DFT results

## Zn2Al3GaO8 (R-3m)
DFT (PBEsol) results
bulk elastic modulus: 198 GPa

## KGaSi (P63/mmc)
B3PW91 results
calculated energy band gap: 1.23 eV

## AgGaTe$_{2}$O$_{8}$ (C2/m)
r2SCAN meta-GGA results
ΔH$_{f}$: -0.96 eV per atom

## In$_{2}$Al$_{4}$P$_{3}$As$_{3}$ (P3m1), +2% (0001) biaxial strain, out-of-plane dimension fixed
HSE06 hybrid DFT results
remark: without LO-TO splitting
highest phonon wavenumber at q = 0 (without LO–TO splitting): 450 cm^-1

## Co$_{2}$TiAl (P4/mmm)
DFT (PBEsol) results
remark: without LO-TO splitting
highest phonon wavenumber at q = 0 (without LO–TO splitting): 368 cm^-1

## NaRhS2 (P-3m1)
r2SCAN meta-GGA results
lattice parameter a: 3.600 Å
c-axis lattice parameter: 6.336 Å
mass density: 4.436 g/cc
nearest-neighbor distance averaged over all atoms: 2.516 Å
shortest bond length from S to its first coordination sphere: 2.401 Å
d$_{max}$ from S to its first coordination shell: 2.401 Å

## molybdenum monoboride (I4$_{1}$/amd), shear strain of +1.5% between the [110] and [001] directions
r²SCAN+SOC results
near-Fermi-level density of states (DOS, window half-width ≈ 0.2 eV): 0.322 states/eV per atom
strain energy: 1.636 meV atom⁻¹
shearing stress (τ): 3.391 GPa

## CsAcTe2 (R-3m)
HISS+SOC results
calculated energy band gap: 2.42 eV

## La$_{2}$Sc (Cmcm)
HISS results
remark: doubtful: it relaxed to a cell whose proportions differ from the given one's by over 8%
volume: 35.2 A^3/atom

## K$_{3}$H$_{2}$F (I4/mmm)
vdW-DF results
volume: 22.2 A^3/atom

## rutile vanadium(IV) oxide (P4$_{2}$/mnm)
DFT (PBEsol) results
calculated energy band gap: 0.00 eV
measured: VO2 (phase not stated): band gap 0.6 eV (approximate value)

## CdHg$_{2}$Se$_{2}$Te (Cmc2$_{1}$)
DFT (PBEsol) results
remark: without LO-TO splitting
highest phonon wavenumber at q = 0 (without LO–TO splitting): 183 cm^-1

## Au$_{5}$Ag (P$\bar{6}$2m), shear strain of +0.75% between the [0001] and [11$\bar{2}$0] directions
PET-OMAD-S (machine-learned potential) results
remark: without LO-TO splitting
highest phonon wavenumber at q = 0 (without LO–TO splitting): 150 cm^-1

## NaLiMgTe$_{2}$ (I$\bar{4}$m2)
DFT (PBEsol) results
ΔH$_{f}$: -0.86 eV per atom

## V2Mn3 (I4/mmm)
HSE06 hybrid DFT results
calculated energy band gap: 0.00 eV

## NiPtAu$_{8}$ (P4/m)
HSE06 hybrid DFT results
bulk elastic modulus: 162 GPa

## GaAl2P3 (Imm2)
r2SCAN meta-GGA results
remark: without LO-TO splitting
highest phonon wavenumber at q = 0 (without LO–TO splitting): 447 cm^-1

## In$_{2}$Ga$_{2}$TeSe$_{2}$S (Cm)
optPBE-vdW results
bulk elastic modulus: 22 GPa

## MnNi$_{3}$S$_{4}$ (P$\bar{4}$3m)
WC results
near-Fermi-level density of states (DOS, window half-width ≈ 0.2 eV): 0.502 states/eV per atom

## Rb$_{2}$FeBr$_{4}$ (I4/mmm)
r2SCAN meta-GGA results
remark: not the ground state
largest local magnetic moment (spin contribution): 3.641 μ_B

## Ba2AuO2F (R-3m)
optB86b-vdW results
effective mass of electrons: 0.76 m₀

## MgAgAlTe$_{3}$ (Cm)
HSE06 hybrid DFT results
ΔH$_{f}$: -0.66 eV per atom

## InGa$_{3}$Sb$_{4}$ (R3m)
CAM-B3LYP results
volume: 30.2 A^3/atom

## SnSi3 (C2/m)
r²SCAN0 results
calculated energy band gap: 1.35 eV